Task: estimate the rev-vdW-DF2 result for the band of the antisymmetric N-H stretch of weakly hydrogen-bonded NH2 bonded to Ga (2 modes per cell) at the reacting site before the step N-H* + SiMe3(NMe2) → N-SiMe3* + HNMe2 on GaN(10-10) with all Ga on-top sites singly occupied by NH2 and all N on-top sites by H (1.0 nm² cell).
Answer: intensity-weighted ⟨ν̃_harm⟩ 3406 cm-1